[r²SCAN-D4/SMD//B3LYP-D4] aqueous Si–N bond cleavage in Si(OH)₃-NH₂ (Si3N4 cluster model) by H2O with the assistance of HF, explicit solvation by 3 further H2O, 1 mol dm⁻³ etchant, by an associative mechanism (remark: this method missed its lab check; another path, with a much lower barrier, may be taken instead; ωB97M-V's Si-N barriers are far below those from measured etch rates): Gibbs energy barrier at 25 °C (largest rise from the reactants or any minimum reached first) = 15.7 kJ/mol, log10 of the Eyring rate per bond in s⁻¹ (25 °C, 1 mol/L of etchant) = 10.0
[r²SCAN+rVV10] AlN(10-10), with one NH2 on each top Al and one H on each top N, after adsorbing 2.2 HF per nm², 0.93 nm² slab cell: mean Bader charge before the modification (surface Al bonded to 1 F of the added atoms) = 2.51 e, mean Bader charge after the modification (surface Al bonded to 1 F of the added atoms) = 2.53 e, mean length of the intact back bonds to N before the modification (surface Al bonded to 1 F of the added atoms) = 1.898 Å, mean length of the intact back bonds to N after the modification (surface Al bonded to 1 F of the added atoms) = 1.877 Å
[r²SCAN ΔSCF] amorphous In-Ga oxide (In:Ga = 1:5), O atom (neighbours Ga at 1.86 Å (which has 4 O), Ga at 1.93 Å (4 O), Ga at 1.94 Å (4 O); 2.1 Å from the defect) at an O vacancy (charge +2; the missing O was bonded to 3 Ga; nearest metals Ga at 2.0 Å, Ga at 2.2 Å, Ga at 2.3 Å, Ga at 3.2 Å and Ga at 3.9 Å) (remark: not checked against measurements; a learned potential made the glass; without the cell's charged background, about 0.2 eV higher per unit of positive charge): core-level O 1s binding-energy shift (relative to its element's mean in the defect-free film) = 0.89 eV
[r²SCAN] diamond cubic Si, C–H defect pair (Cᵢ–Hᵢ), charge -1, C1 symmetry, local vibrational mode: the 2nd highest of 6, a bend or wag of H across its bond to C: harmonic wavenumber = 1084 cm-1, harmonic wavenumber (64-site cell, one k-point) = 1084 cm-1, harmonic wavenumber (¹³C in place of ¹²C at the defect's C) = 1080 cm-1
[PBEsol] chlorine adatom on titanium (0001) (remark: not checked against measurements; the program warned about an electronic state): adsorption energy from the free atom (negative if bound) = -5.315 eV
[r²SCAN+rVV10//rev-vdW-DF2] CO₂ dissociation to CO + O on Mo(110) with 10.7 preadsorbed CO per nm², slab cell with a surface area of 1.12 nm² (remark: not checked against measurements): reaction energy (each species adsorbed separately) = -1.36 eV
[r²SCAN+rVV10] Mg/Zr co-substituted wurtzite-type AlN with cation fractions x_Mg = 12.5% and x_Zr = 12.5% and the dopants successively filling adjacent cation planes normal to [0001], unstrained Al₃₆Mg₆Zr₆N₄₈ supercell: density = 3.595 g/cm³, effective polar phonon frequency (perpendicular to c) = 612 cm-1, effective polar phonon frequency (along c) = 581 cm-1
[rev-vdW-DF2] bare Cu(111), ordered monolayer of the carboxylic acid C19H38O2 (R-COOH → RCOO* + ½ H2, R = octadecyl), 5.21 molecules per nm², 2 per cell (remark: this kind of calculation missed its lab check): monolayer thickness (from the uncoated surface's top atom to the molecules', not counting H) = 23.2 Å
[r²SCAN+rVV10//rev-vdW-DF2] reaction NiCl* → Ni* + Cl* on Al/Ni-terminated NiAl(110) precovered with 6.4 CH per nm², slab cell with a surface area of 0.94 nm² (remark: the same calculation in rev-vdW-DF2 missed its lab check on clean surfaces' barriers; the layer has a lower arrangement that the search missed; counts from the reactant's rearranged layer): energy of the transition state less that on the clean surface, both relative to the gas = -0.37 eV
[transition-state theory on optB88-vdW//r²SCAN+rVV10] amorphous Al₂O₃ film surface with an areal OH density of 7.2/nm², reaction MoCl5 → MoCl4* + Cl* at a full inhibitor layer of trichloro(propyl)silane (bound by Si(nPr)Cl3 + H* → SiC3H7Cl2* + HCl; 2.7 per nm²), less one molecule per cell,, surface cell area 1.11 nm², p = 10 Pa (remark: not checked against measurements; one patch of a glass that a learned potential made; the slab has a lower form; with estimated vibrations): log10 of the rate constant of the reaction from the adsorbed state in s⁻¹ (400 °C) = 2.1
[ωB97M-V//ωB97X-D3(BJ)] gas-phase dissociative electron attachment e⁻ + VMe3 → VMe2⁻ + CH3 (remark: not checked against measurements): thermochemical threshold energy at 0 K = 1.72 eV
[ωB97M-V//ωB97X-D3(BJ)] gaseous W(OH), name: hydroxotungsten (remark: a ground state's spin is unsure): change in the cation's energy on relaxing from the neutral's geometry = -0.05 eV, change in the anion's energy on relaxing from the neutral's geometry = -0.14 eV
[LDA + Kubo-Greenwood on PBEsol geometries] Ru in P63/mmc, randomly placed interstitial H atoms, 6.2 per 100 lattice sites, atoms at rest, averaged over directions (remark: not checked against measurements): residual resistivity = 1.9 μΩ cm, residual resistivity per defect concentration = 0.30 μΩ cm per % of sites
[transition-state theory on r²SCAN+rVV10] SiOCH, modeled as methylated amorphous SiO₂ with 2.8 Si-CH₃ and 1.4 OH per nm², reaction C-H* + RuO4 → C-(RuO4·H)* at a full inhibitor layer of methanesulfonic acid (bound by MeSO3H + OH* → CH3SO3* + H2O; 0.7 per nm²), surface cell area 1.45 nm², p = 10 Pa (remark: not checked against measurements; one patch of a glass that a learned potential made; the slab may have a lower form; with estimated vibrations): Arrhenius activation energy of the reaction from the adsorbed state (250 °C) = 1.17 eV, log10 of the prefactor of the reaction from the adsorbed state in s⁻¹ (250 °C) = 11.7, log10 of the rate constant of the reaction from the adsorbed state in s⁻¹ (250 °C) = 0.4, log10 of the reverse rate constant in s⁻¹ (250 °C) = -0.2, log10 of the forward rate per site in s⁻¹, ignoring the reverse reaction (250 °C) = -7.2
[RPBE] fcc Ir in Fm-3m (remark: not checked against measurements): product ρλ of resistivity and mean free path (constant mean free path) = 3.77 ×10⁻¹⁶ Ω m²
[HSE06 on r²SCAN+rVV10 geometries] monolayer SnSe2 on a polar monolayer of CuInP2Se6, √3×√3 on 1×1 cells, rotated by 30°, the polar layer strained to fit, the polar layer's dipole away from SnSe2, which lies on its side without the Cu (remark: not checked against measurements): valence band offset (SnSe2's edge minus the polar layer's) = 0.045 eV, valence band edge of SnSe2 relative to the vacuum below the polar layer = -6.122 eV, conduction band offset (SnSe2's edge minus the polar layer's) = -0.128 eV, conduction band edge of SnSe2 relative to the vacuum below the polar layer = -4.615 eV